DFT results

r2SCAN+rVV10 predicts that C16H20N10O4S2Zn [P-1] has a shortest C–S bond length of 1.63 Å and a shortest Zn–N bond length of 2.08 Å.
r2SCAN+U gives CoCu2DyO7Ra2 [Pmmm] a shortest Co–O bond length of 1.80 Å, a shortest Cu–O bond length of 1.94 Å, a shortest Dy–O bond length of 2.40 Å and a shortest Ra–O bond length of 2.78 Å.
DFT (r2SCAN) gives Cu3Pt4W [I4/mmm] a shortest Pt–Cu bond length of 2.66 Å and a shortest W–Pt bond length of 2.66 Å.
DFT (r2SCAN) gives BaCsF3 [C2/c] a shortest Ba–F bond length of 2.56 Å and a shortest Cs–F bond length of 2.97 Å.
r2SCAN+rVV10 gives BaLaAu2Sb2 [P63/mmc] a shortest Au–Sb bond length of 2.76 Å, a shortest La–Au bond length of 3.19 Å and a shortest Ba–Sb bond length of 3.53 Å.
DFT (r2SCAN) gives FeN [Pmmn] a shortest Fe–N bond length of 1.90 Å.
DFT (r2SCAN) gives Al2Pd8Se [P4/mmm] a shortest Pd–Se bond length of 2.56 Å, a shortest Pd–Al bond length of 2.71 Å and a shortest Pd–Pd bond length of 2.72 Å.
DFT (r2SCAN) gives NiPdSi2 [Pmc21] a shortest Ni–Si bond length of 2.30 Å and a shortest Pd–Si bond length of 2.40 Å.